Computed values

Formula & Space group & Case & Theory & Average outward displacement of the defect's nearest neighbors [Å] & Greatest distance moved by any host atom [Å] \\
\hline
Fr2Ni3S4 & Fmmm & neutral Fr vacancy, 36-atom cell & r²SCAN & -0.037 & 0.382 \\
In2SeS & P-3m1 & neutral In-on-S antisite, 32-atom cell & r2SCAN+D3(BJ) & 0.006 & 0.167 \\
Sc6RuCo & I4/mmm & neutral Sc vacancy (4-fold site), 32-atom cell & PBEsol & 0.121 & 0.288 \\
MgPd$_{2}$Cu & P4/mmm & neutral copper on the palladium site, 32-atom simulation cell & r²SCAN & -0.014 & 0.048 \\
Cd₆SSeTe₄ & Cm & neutral Te vacancy (site 2 of 4), 24 atoms/cell & PBEsol & -0.321 & 0.783 \\
ordered In$_{0.4}$Ga$_{0.6}$P & C2 & neutral gallium on the indium site, 30-atom simulation cell & r²SCAN & -0.141 & 0.145 \\
NbMo$_{2}$RuN$_{4}$ & P3m1 & neutral ruthenium vacancy defect, 32-atom simulation cell & r²SCAN & 0.027 & 0.180 \\
Hf3NbV8 & Cm & neutral Hf vacancy (next to 3 Hf, 1 Nb and 12 V), 36-atom cell & r²SCAN & 0.100 & 0.185 \\
ordered Sc$_{0.5}$In$_{0.5}$N & P4mm & neutral indium vacancy defect (site 1 of 3), 48-atom simulation cell & r²SCAN & 0.095 & 0.106 \\
Sn2Si6C7Ge & Cm & neutral Sn vacancy (site 2 of 2), 32-atom cell & r²SCAN & 0.099 & 0.222 \\
tetragonal perovskite BaTiO$_{3}$ & - & neutral titanium vacancy defect, 40-atom simulation cell & PBEsol & 0.170 & 0.227 \\
Rb2Si2Se5 & C2/c & neutral Se vacancy (site 6 of 6), 36-atom cell & r²SCAN & -0.387 & 1.072 \\
Hf$_{4}$FePt & P4/mcc & neutral platinum vacancy defect, 24-atom simulation cell & r²SCAN & -0.021 & 0.064 \\
Ca$_{2}$Sc$_{2}$Sb$_{2}$P & I4/mmm & neutral scandium vacancy defect, 35-atom simulation cell & r²SCAN & -0.298 & 0.299 \\
Ni$_{2}$Sn$_{3}$ & P6$_{3}$/mmc & neutral nickel vacancy defect, 30-atom simulation cell & r²SCAN & -0.021 & 0.059 \\
HfZr$_{2}$VTe$_{8}$ & P2/m & neutral tellurium vacancy defect (site 1 of 4), 24-atom simulation cell & r2SCAN+D3(BJ) & 0.294 & 0.315 \\
ScHf$_{3}$N$_{4}$ & Pm$\bar{3}$m & neutral nitrogen vacancy defect (next to 6 Hf), 32-atom simulation cell & r²SCAN & 0.007 & 0.020 \\
ordered Sn$_{0.1875}$Si$_{0.8125}$ & Cm & neutral silicon vacancy defect (site 6 of 13), 48-atom simulation cell & PBEsol & -0.431 & 0.479 \\
BaGeAs$_{2}$O$_{8}$ & C2/m & neutral oxygen vacancy defect (site 1 of 3), 36-atom simulation cell & HSE06 & -0.045 & 0.231 \\
NbNiSi & Imma & neutral Nb vacancy, 36-atom cell & r²SCAN & -0.016 & 0.115 \\
Hf$_{6}$NiSe$_{2}$ & P31m & neutral hafnium vacancy defect (11-fold site), 27-atom simulation cell & r²SCAN & -0.044 & 0.118 \\
MgCd$_{6}$HgTe$_{8}$ & P1 & neutral tellurium vacancy defect (site 7 of 8), 32-atom simulation cell & r²SCAN & -0.160 & 0.966 \\
FeAl$_{3}$Si$_{2}$ & I4cm & neutral iron vacancy defect, 24-atom simulation cell & r²SCAN & -0.013 & 0.319 \\
PdSe$_{6}$Cl$_{2}$ & P2$_{1}$/c & neutral selenium vacancy defect (site 3 of 3), 36-atom simulation cell & r2SCAN+rVV10 & -0.528 & 1.103 \\